Computed values

zinc-blende ZnSe, substitutional As on the Se site (AsSe), net charge -1 e
functional: DFT (PBEsol)
distance between As and its 4 nearest Zn neighbours: 2.35 Å
harmonic arsenic–zinc stretch constant for the 4 closest zinc atoms: 7.1 eV/Å²